Simulation summary

* ZnCoF5 (space group C2/c): HSE06 calculated band-gap energy 3.9 eV